{"compound": "V_O with added N near the a-Al2O3/a-InGaZnO4 interface", "system": "2.5 Å into the a-InGaZnO4 from interface 2", "method": "HSE06 hybrid DFT", "remark": "one site in one model; shallow levels aren't counted; includes a wider rearrangement of the stack", "stable charge with the Fermi level at the VBM of amorphous InGaZnO4 [e]": 3, "stable charge with the Fermi level at the CBM of amorphous InGaZnO4 [e]": -1}
{"compound": "near-interface oxygen vacancy in a-SiO2/a-InGaZnO4, structural model 2", "system": "3.4 Å into the a-InGaZnO4 from interface 2", "method": "r2SCAN meta-GGA", "remark": "one site in one model; shallow levels aren't counted; includes a wider rearrangement of the stack; a lower structure may be missing", "stable charge with the Fermi level at the VBM of amorphous InGaZnO4 [e]": 2, "stable charge with the Fermi level at the CBM of amorphous InGaZnO4 [e]": 0.00}